Computed values

When In3PAs2 (C222) is calculated with r²SCAN, the formation energy is -0.38 eV per atom.

We ran PBEsol on AlGa2InO6 (Cm) (-0.75% (010) biaxial strain) and found that its longest distance from O to its first shell of neighbours is 2.146 Å and its strain normal to the (010) plane is 0.456 %.

Experiment gives WO3 (phase not stated) a Debye temperature of 380 K (1 to 55 K, calorimetric, heat capacity). When hexagonal tungstia (P6/mmm) is calculated with r²SCAN, the elastic constant C33 is 609.4 GPa, the elastic constant C44 is 63.64 GPa, the Poisson's ratio (Hill average) is 0.241, the longitudinal speed of sound in a polycrystal is 7.452 km/s, the transverse speed of sound in a polycrystal is 4.351 km/s and the elastic Debye temperature is 581.6 K.

We ran GW (G0W0@PBE) on Ca2SbH (P-6m2) (at 6 GPa) and found that its calculated band gap is 2.58 eV.

When Sc2YN3 (P-3m1) (+0.8% [1-100] uniaxial strain) is calculated with PET-OMAD-S+D3(BJ) (machine-learned potential), the volume is 11.9 Å³ per atom.

When Cu4ICl3 (P-43m) (-1% (111) biaxial strain) is calculated with optB88-vdW, the electron effective mass is 0.20 electron masses.

We ran MACE-MPA-0 (machine-learned potential) on Hg2ScSbO6 (Fm-3m) and found that its lowest optical phonon at the zone centre (negative if imaginary) is -255.0 cm⁻¹.

We ran r²SCAN on Al2Ga4N5P (P3m1) and found that its density of states within about 0.4 eV of the Fermi level is 0.037 states/eV per atom.